{"formula": "monoclinic Y₂Sc₂InN₅", "sg": "C2/m", "xc": "SCAN", "computed VBM–CBM gap [eV]": 1.16}